DFT results

Compound & Symmetry & System & Functional & E$_{vac}$ − E$_F$ [eV] \\
\hline
Ni6Zn2N & - & (111) film, about 12 Å thick (on the ordered crystal's own axes) & HSE06 & 5.3 \\
Sc$_6$SiSe$_5$ & - & (010) surface slab, about 12 Å thick ({110} on the underlying cubic axes), with Al for the outermost Sc & PBEsol & 4.6 \\
La$_2$AgCu & Pmn2$_1$, orthorhombic & (010) slab, 7.5 Å film & r²SCAN & 2.3 \\
Cs$_2$BiF$_6$ & Fm-3m, cubic & (111) slab, 10.7 Å film & HSEsol & 5.9 \\